Simulation summary

* amorphous Ga-Zn oxide (Ga:Zn = 1:1), O atom (bonded to 1 Ga and 2 Zn; 2.54 Å from the defect) at an O vacancy with one H 2.2 Å away (charge -1; as H on metal; the missing O was bonded to 2 Ga and 2 Zn; the metals nearest to the vacant site are Ga at 1.4 Å, Ga at 1.6 Å, Zn at 2.1 Å, Zn at 2.6 Å and Zn at 2.7 Å): r2SCAN (remark: not checked against measurements; a learned potential made the glass; metals trap two of the electrons; without the cell's charged background, about 0.2 eV higher per unit of positive charge; with the core hole its sign may differ) initial-state O 1s core-level shift (CLS) from the mean O binding energy in the defect-free film -0.21 eV, initial-state chemical shift of the O 1s XPS binding energy from the same atom's defect-free value -0.08 eV
* amorphous In-Ga-Zn oxide (In:Ga:Zn = 1:4:1), O atom (bonded to 1 In and 2 Ga; 3.62 Å from the defect) at interstitial H (charge -1; as H on metal; nearest metals Zn at 1.8 Å, In at 1.9 Å, Ga at 2.9 Å, Zn at 2.9 Å and In at 3.1 Å): r2SCAN (remark: not checked against measurements; a learned potential made the glass; usually not the lowest form at this charge; without the cell's charged background, about 0.2 eV higher per unit of positive charge; with the core hole its sign may differ) initial-state O 1s core-level shift (CLS) from the mean O binding energy in the defect-free film -0.10 eV, initial-state chemical shift of the O 1s XPS binding energy from the same atom's defect-free value -0.22 eV
* amorphous Ga-Zn oxide (Ga:Zn = 2:1), O atom (bonded to 2 Ga and 2 Zn; to 1 Ga and 2 Zn without the defect; 3.67 Å from the defect) at interstitial H (charge -1; as a hydroxyl; nearest metals Ga at 2.3 Å, Zn at 2.4 Å, Ga at 2.5 Å, Ga at 2.5 Å and Zn at 2.7 Å): r2SCAN (remark: not checked against measurements; a learned potential made the glass; metals trap two of the electrons; includes a lasting rearrangement of the glass; without the cell's charged background, about 0.2 eV higher per unit of positive charge; with the core hole its sign may differ) initial-state O 1s core-level shift (CLS) from the mean O binding energy in the defect-free film -0.54 eV, initial-state chemical shift of the O 1s XPS binding energy from the same atom's defect-free value 0.29 eV
* amorphous indium-gallium oxide (3:1 In:Ga), O atom (bonded to 3 In and 1 Ga; 3.70 Å from the defect) at interstitial H (charge +1; as a hydroxyl; nearest metals Ga at 2.5 Å, In at 2.5 Å, Ga at 2.7 Å, In at 2.7 Å and Ga at 3.0 Å): r2SCAN (remark: not checked against measurements; a learned potential made the glass; includes a lasting rearrangement of the glass; without the cell's charged background, about 0.2 eV higher per unit of positive charge; with the core hole its sign may differ) initial-state O 1s core-level shift (CLS) from the mean O binding energy in the defect-free film 0.43 eV, initial-state chemical shift of the O 1s XPS binding energy from the same atom's defect-free value -0.03 eV
* amorphous In-Ga oxide (In:Ga = 1:2), O atom (bonded to 1 In and 2 Ga; 3.42 Å from the defect) at interstitial H (charge -1; as a hydroxyl; nearest metals Ga at 2.4 Å, In at 2.8 Å, Ga at 2.9 Å, Ga at 3.1 Å and Ga at 3.4 Å): r2SCAN (remark: not checked against measurements; a learned potential made the glass; metals trap two of the electrons, and in HSE06 such forms are almost never as stable as charge +1; without the cell's charged background, about 0.2 eV higher per unit of positive charge; with the core hole its sign may differ) initial-state O 1s core-level shift (CLS) from the mean O binding energy in the defect-free film 0.10 eV, initial-state chemical shift of the O 1s XPS binding energy from the same atom's defect-free value -0.24 eV
* a-InGaZnO4 obtained at a quenching rate of 3 K ps⁻¹, O atom (bonded to 1 In, 1 Ga and 1 Zn; to 1 In, 1 Ga and 2 Zn without the defect; 3.72 Å from the defect) at an O vacancy (charge +2; the missing O was bonded to 1 In, 1 Ga and 1 Zn; nearest metals In at 2.1 Å, Ga at 2.4 Å, Zn at 2.7 Å, Ga at 3.6 Å and Ga at 3.7 Å): r2SCAN (remark: not checked against measurements; a learned potential made the glass; includes a lasting rearrangement of the glass; without the cell's charged background, about 0.2 eV higher per unit of positive charge; with the core hole its sign may differ) initial-state O 1s core-level shift (CLS) from the mean O binding energy in the defect-free film 0.23 eV, initial-state chemical shift of the O 1s XPS binding energy from the same atom's defect-free value 0.50 eV
* amorphous gallium-zinc oxide (1:2 Ga:Zn), O atom (bonded to 4 Zn; 2.89 Å from the defect) at an O vacancy holding two H (charge +2; as one H on metal and a hydroxyl; the missing O was bonded to 1 Ga and 3 Zn; nearest metals Zn at 1.7 Å, Zn at 2.0 Å, Zn at 2.9 Å, Ga at 3.0 Å and Zn at 3.1 Å): r2SCAN (remark: not checked against measurements; a learned potential made the glass; includes a lasting rearrangement of the glass; without the cell's charged background, about 0.2 eV higher per unit of positive charge; with the core hole its sign may differ) initial-state O 1s core-level shift (CLS) from the mean O binding energy in the defect-free film 0.14 eV, initial-state chemical shift of the O 1s XPS binding energy from the same atom's defect-free value 0.14 eV
* amorphous oxide with a metal composition of In:Ga:Zn = 2:3:1, O atom (bonded to 3 In; 1.81 Å from the defect) at interstitial H (charge -1; as a hydroxyl; nearest metals In at 2.6 Å, In at 2.7 Å, In at 2.7 Å, In at 2.8 Å and In at 2.9 Å): r2SCAN (remark: not checked against measurements; a learned potential made the glass; it may ionize in a larger cell; metals trap two of the electrons, and in HSE06 such forms are almost never as stable as charge +1; includes a lasting rearrangement of the glass; without the cell's charged background, about 0.2 eV higher per unit of positive charge; with the core hole its sign may differ) initial-state O 1s core-level shift (CLS) from the mean O binding energy in the defect-free film -0.47 eV, initial-state chemical shift of the O 1s XPS binding energy from the same atom's defect-free value 0.15 eV
* amorphous indium-gallium oxide (1:1 In:Ga), O atom (bonded to 2 In and 1 Ga; 3.79 Å from the defect) at an O vacancy with one H 2.1 Å away (charge -1; as H on metal; the missing O was bonded to 1 In and 2 Ga; the metals nearest to the vacant site are Ga at 1.4 Å, In at 1.7 Å, Ga at 2.5 Å, Ga at 3.4 Å and Ga at 3.4 Å): r2SCAN (remark: not checked against measurements; a learned potential made the glass; the structure isn't a minimum in HSE06; metals trap two of the electrons, and in HSE06 such forms are almost never as stable as charge +1; without the cell's charged background, about 0.2 eV higher per unit of positive charge; with the core hole its sign may differ) initial-state O 1s core-level shift (CLS) from the mean O binding energy in the defect-free film -0.65 eV, initial-state chemical shift of the O 1s XPS binding energy from the same atom's defect-free value -0.10 eV
* amorphous In-Ga-Zn oxide (In:Ga:Zn = 1:3:6), O atom (bonded to 2 Ga and 1 Zn; to 2 Ga and 2 Zn without the defect; 2.41 Å from the defect) at an O vacancy holding one H (charge -1; as H on metal; the missing O was bonded to 1 Ga and 3 Zn; nearest metals Zn at 1.9 Å, Zn at 2.0 Å, Ga at 2.1 Å, Zn at 2.7 Å and Ga at 2.8 Å): r2SCAN (remark: not checked against measurements; a learned potential made the glass; metals trap two of the electrons, and in HSE06 such forms are almost never as stable as charge +1; without the cell's charged background, about 0.2 eV higher per unit of positive charge; with the core hole its sign may differ) initial-state O 1s core-level shift (CLS) from the mean O binding energy in the defect-free film -0.04 eV, initial-state chemical shift of the O 1s XPS binding energy from the same atom's defect-free value 0.01 eV
* amorphous indium-gallium oxide (1:5 In:Ga), O atom (bonded to 1 In and 2 Ga; to 1 In and 3 Ga without the defect; 3.32 Å from the defect) at an O vacancy (charge +2; the missing O was bonded to 3 Ga; nearest metals Ga at 2.1 Å, Ga at 2.3 Å, Ga at 2.7 Å, Ga at 2.7 Å and Ga at 3.8 Å): r2SCAN (remark: not checked against measurements; a learned potential made the glass; without the cell's charged background, about 0.2 eV higher per unit of positive charge; with the core hole its sign may differ) initial-state O 1s core-level shift (CLS) from the mean O binding energy in the defect-free film -0.21 eV, initial-state chemical shift of the O 1s XPS binding energy from the same atom's defect-free value -0.33 eV
* amorphous gallium-zinc oxide (5:1 Ga:Zn), O atom (bonded to 2 Ga and 1 Zn; 3.80 Å from the defect) at interstitial H (charge +1; as a hydroxyl; nearest metals Ga at 2.4 Å, Zn at 2.5 Å, Ga at 3.0 Å, Ga at 3.1 Å and Ga at 3.2 Å): r2SCAN (remark: not checked against measurements; a learned potential made the glass; without the cell's charged background, about 0.2 eV higher per unit of positive charge; with the core hole its sign may differ) initial-state O 1s core-level shift (CLS) from the mean O binding energy in the defect-free film -0.30 eV, initial-state chemical shift of the O 1s XPS binding energy from the same atom's defect-free value 0.10 eV
* amorphous In-Ga-Zn oxide (In:Ga:Zn = 1:3:2), O atom (bonded to 1 In, 1 Ga and 1 Zn; 3.55 Å from the defect) at an O vacancy holding one H (charge -1; as H on metal; the missing O was bonded to 2 Ga and 2 Zn; nearest metals Ga at 1.8 Å, Zn at 2.2 Å, Ga at 2.4 Å, Zn at 3.3 Å and Ga at 3.6 Å): r2SCAN (remark: not checked against measurements; a learned potential made the glass; metals trap two of the electrons, and in HSE06 such forms are almost never as stable as charge +1; without the cell's charged background, about 0.2 eV higher per unit of positive charge; with the core hole its sign may differ) initial-state O 1s core-level shift (CLS) from the mean O binding energy in the defect-free film -0.08 eV, initial-state chemical shift of the O 1s XPS binding energy from the same atom's defect-free value 0.00 eV
* amorphous indium-zinc oxide (2:1 In:Zn), O atom (bonded to 3 In and 1 Zn; 3.63 Å from the defect) at an O vacancy (charge +2; the missing O was bonded to 4 In; nearest metals In at 2.4 Å, In at 2.4 Å, In at 2.7 Å, In at 2.9 Å and Zn at 3.6 Å): r2SCAN (remark: not checked against measurements; a learned potential made the glass; without the cell's charged background, about 0.2 eV higher per unit of positive charge; with the core hole its sign may differ) initial-state O 1s core-level shift (CLS) from the mean O binding energy in the defect-free film 0.43 eV, initial-state chemical shift of the O 1s XPS binding energy from the same atom's defect-free value 0.22 eV
* Ga2O3 in the amorphous phase, O atom (bonded to 3 Ga; 2.86 Å from the defect) at interstitial H (charge -1; as H on metal; nearest metals Ga at 1.6 Å, Ga at 1.9 Å, Ga at 2.9 Å, Ga at 3.0 Å and Ga at 3.4 Å): r2SCAN (remark: not checked against measurements; a learned potential made the glass; usually not the lowest form at this charge; includes a lasting rearrangement of the glass; without the cell's charged background, about 0.2 eV higher per unit of positive charge; with the core hole its sign may differ) initial-state O 1s core-level shift (CLS) from the mean O binding energy in the defect-free film -0.43 eV, initial-state chemical shift of the O 1s XPS binding energy from the same atom's defect-free value 0.19 eV
* amorphous oxide with a metal composition of In:Ga:Zn = 10:1:1, O atom (bonded to 3 In; 3.25 Å from the defect) at interstitial H (charge -1; as H on metal; nearest metals In at 1.8 Å, In at 2.6 Å, In at 2.9 Å, In at 3.0 Å and In at 3.1 Å): r2SCAN (remark: not checked against measurements; a learned potential made the glass; the structure isn't a minimum in HSE06; usually not the lowest form at this charge; without the cell's charged background, about 0.2 eV higher per unit of positive charge; with the core hole its sign may differ) initial-state O 1s core-level shift (CLS) from the mean O binding energy in the defect-free film -0.33 eV, initial-state chemical shift of the O 1s XPS binding energy from the same atom's defect-free value -0.21 eV
* amorphous indium-gallium oxide (2:1 In:Ga), O atom (bonded to 2 In and 1 Ga; 2.63 Å from the defect) at an O vacancy holding one H (charge +1; as H on metal; the missing O was bonded to 4 In; nearest metals In at 2.0 Å, In at 2.3 Å, In at 2.4 Å, In at 2.5 Å and In at 3.3 Å): r2SCAN (remark: not checked against measurements; a learned potential made the glass; includes a lasting rearrangement of the glass; without the cell's charged background, about 0.2 eV higher per unit of positive charge; with the core hole its sign may differ) initial-state O 1s core-level shift (CLS) from the mean O binding energy in the defect-free film -0.38 eV, initial-state chemical shift of the O 1s XPS binding energy from the same atom's defect-free value 0.03 eV
* amorphous oxide with a metal composition of In:Ga:Zn = 2:1:3, O atom (bonded to 2 In, 1 Ga and 1 Zn; 3.39 Å from the defect) at an O vacancy (charge +2; the missing O was bonded to 3 In and 1 Zn; nearest metals In at 2.3 Å, In at 2.3 Å, In at 2.4 Å, Zn at 2.8 Å and Zn at 3.3 Å): r2SCAN (remark: not checked against measurements; a learned potential made the glass; without the cell's charged background, about 0.2 eV higher per unit of positive charge; with the core hole its sign may differ) initial-state O 1s core-level shift (CLS) from the mean O binding energy in the defect-free film 0.31 eV, initial-state chemical shift of the O 1s XPS binding energy from the same atom's defect-free value -0.03 eV
* amorphous In-Ga-Zn oxide (In:Ga:Zn = 1:1:2), O atom (bonded to 1 In, 2 Ga and 1 Zn; to 1 In and 2 Ga without the defect; 3.40 Å from the defect) at an O vacancy holding one H (charge -1; as H on metal; the missing O was bonded to 1 In, 1 Ga and 2 Zn; nearest metals In at 1.7 Å, Zn at 2.1 Å, Zn at 2.2 Å, Ga at 2.6 Å and Ga at 3.5 Å): r2SCAN (remark: not checked against measurements; a learned potential made the glass; metals trap two of the electrons, and in HSE06 such forms are almost never as stable as charge +1; without the cell's charged background, about 0.2 eV higher per unit of positive charge; with the core hole its sign may differ) initial-state O 1s core-level shift (CLS) from the mean O binding energy in the defect-free film 0.97 eV, initial-state chemical shift of the O 1s XPS binding energy from the same atom's defect-free value 0.20 eV
* In2O3 in the amorphous phase, O atom (bonded to 4 In; 3.12 Å from the defect) at interstitial H (charge +1; as a hydroxyl; nearest metals In at 2.5 Å, In at 2.6 Å, In at 2.7 Å, In at 2.8 Å and In at 3.0 Å): r2SCAN (remark: not checked against measurements; a learned potential made the glass; without the cell's charged background, about 0.2 eV higher per unit of positive charge; with the core hole its sign may differ) initial-state O 1s core-level shift (CLS) from the mean O binding energy in the defect-free film 0.14 eV, initial-state chemical shift of the O 1s XPS binding energy from the same atom's defect-free value 0.06 eV
* amorphous oxide with a metal composition of In:Ga:Zn = 5:1:6, O atom (bonded to 2 In and 2 Zn; 3.49 Å from the defect) at an O vacancy (charge +2; the missing O was bonded to 1 In, 1 Ga and 2 Zn; nearest metals Zn at 1.9 Å, Zn at 2.2 Å, Ga at 2.4 Å, In at 2.6 Å and Zn at 3.1 Å): r2SCAN (remark: not checked against measurements; a learned potential made the glass; without the cell's charged background, about 0.2 eV higher per unit of positive charge; with the core hole its sign may differ) initial-state O 1s core-level shift (CLS) from the mean O binding energy in the defect-free film -0.34 eV, initial-state chemical shift of the O 1s XPS binding energy from the same atom's defect-free value -0.10 eV
* amorphous indium-zinc oxide (1:1 In:Zn), O atom (bonded to 1 In and 3 Zn; 2.98 Å from the defect) at an O vacancy (charge 0; the missing O was bonded to 1 In and 2 Zn; nearest metals In at 1.2 Å, Zn at 1.8 Å, Zn at 1.8 Å, In at 3.4 Å and Zn at 3.5 Å): r2SCAN (remark: not checked against measurements; a learned potential made the glass; with the core hole its sign may differ) initial-state O 1s core-level shift (CLS) from the mean O binding energy in the defect-free film -0.32 eV, initial-state chemical shift of the O 1s XPS binding energy from the same atom's defect-free value 0.01 eV
* amorphous oxide with a metal composition of In:Ga:Zn = 3:2:1, O atom (bonded to 2 In and 1 Ga; 2.66 Å from the defect) at an O vacancy holding one H (charge -1; as H on metal; the missing O was bonded to 1 In, 2 Ga and 1 Zn; nearest metals Ga at 1.8 Å, In at 1.9 Å, Ga at 2.3 Å, Zn at 2.3 Å and Ga at 3.5 Å): r2SCAN (remark: not checked against measurements; a learned potential made the glass; metals trap two of the electrons, and in HSE06 such forms are almost never as stable as charge +1; without the cell's charged background, about 0.2 eV higher per unit of positive charge; with the core hole its sign may differ) initial-state O 1s core-level shift (CLS) from the mean O binding energy in the defect-free film 0.11 eV, initial-state chemical shift of the O 1s XPS binding energy from the same atom's defect-free value 0.22 eV
* amorphous indium-zinc oxide (1:2 In:Zn), O atom (bonded to 2 In and 2 Zn; 3.80 Å from the defect) at interstitial H (charge +1; as a hydroxyl; nearest metals Zn at 2.5 Å, In at 2.6 Å, Zn at 2.6 Å, Zn at 2.6 Å and In at 3.0 Å): r2SCAN (remark: not checked against measurements; a learned potential made the glass; includes a lasting rearrangement of the glass; without the cell's charged background, about 0.2 eV higher per unit of positive charge; with the core hole its sign may differ) initial-state O 1s core-level shift (CLS) from the mean O binding energy in the defect-free film 0.01 eV, initial-state chemical shift of the O 1s XPS binding energy from the same atom's defect-free value 0.35 eV